DFT results

We ran r²SCAN+rVV10 on Fm-3m BaO (100) covered by Im-3m Mo (100), lattice match 2 and found that its minimum atom–atom distance between film and substrate is 2.10 Å and its interfacial dipole energy is 3.07 eV.

When Pnma CaZrO3 (010) covered by P-3m1 Ag2F (10-10) is calculated with r²SCAN+rVV10, the minimum atom–atom distance between film and substrate is 2.17 Å and the interfacial dipole energy is 0.0480 eV.